First-principles data

We ran r2SCAN on Al-site Zn (Zn_Al) in AlCuCo (F-43m) (dopant: Zn, 12.5%) (remark: doubtful: the cells may differ in a second way, such as a distortion that only some of them made, so their differences needn't come from the stated change) and found that its cell parameter a is 5.587 angstrom, its ⟨d⟩ from the doped site to its 4 NNs is 2.374 angstrom and its volume change per atom is 2.540 %. We ran LDA on Sc5YN6(100) (C2/m) (9.6 Å thick film) and found that its surface energy γ is 3.1 J/m^2. When a (11-20) thin film of PbSrCl4 (≈8-Å-thick layer, film plane {110} in the underlying cubic frame, outermost Pb exchanged for Ca) is calculated with r2SCAN, the ionization potential is 6.4 eV. We ran PBE on Zr2HfN3(10-10) (P-3m1) (8.3 Å thick film) and found that its density of states within about 0.2 eV of the Fermi energy is 0.472 states/eV per atom. We ran PBEsol on Ni-site Cu (Cu_Ni) (next to 4 Al and 10 Ni) in Al2Ni3 (P4/mmm) (substitution level 1/24) (remark: doubtful) and found that its total spin magnetic moment of the cell is 0.399 Bohr magnetons. We ran MACE-MPA-0+D3(BJ) (machine-learned potential) on Mo-site Fe (Fe_Mo) in MoWS2Se2 (P3m1) (substitution level 1/4) and found that its substitutional energy is 2.1 eV. When cubic aluminum arsenide is calculated with PBE+D3(BJ), the computed band gap Eg is 1.5 eV. Experimentally, AlAs (F-43m) has a band gap of 2.16 eV (approximate). When InNi4Sb(11-20) (P-6m2) (8.6 Å thick film) is calculated with PBE, the surface energy γ is 1.0 J/m^2. We ran r2SCAN on a neutral vacancy on the Cu sublattice (V_Cu) (site 1 of 2) in copper germanium selenide (Cc) (vs. pure elements, 36 atoms/cell) and found that its formation enthalpy is 0.3 eV. We ran MEAM (force field) on the (001) surface of Fe (Fm-3m) (5.1 Å film) and found that its surface energy γ is 2.4 J/m^2. Experimentally, Fe (Im-3m) has a mean surface energy of 1.95 J/m². When SnZnTi2(110) (Pmmm) (9.5 Å thick film) is calculated with PBE, the E_vac − EF is 3.9 eV. We ran LDA on AlInAsSb(11-20) (R3m) (7.8 Å thick film) (remark: doubtful: it includes the strain energy of another functional's geometry) and found that its surface energy γ is 0.5 J/m^2. When B2NAs(010) (Cm) (5.6 Å thick film) is calculated with PBE, the electron affinity (EA) is 4.2 eV. We ran LDA on a (110) slab of rutile (titania) (16.1 Å thick film) and found that its surface energy γ is 0.9 J/m^2. Experiment gives TiO2 (rutile, P42/mnm) a mean surface energy of 2.2 J/m² (surface enthalpy). When Nb3TiZr2 (P-6m2) is calculated with optB88-vdW, the density of states within about 0.4 eV of the Fermi energy is 1.357 states/eV per atom. We ran PBE on NiAl2 (Immm) and found that its formation energy is -0.4 eV per atom.